Simulation summary

compound	symmetry	case	functional	result
Ni4Pt	I4/m	uniaxial [110] strain of -4.5%	r2SCAN	net moment 0.7 μB per atom
Ag2CdSe2SiTe2	C2	-	PBEsol+D3	hole mass (harmonic mean over directions) 0.317 m_e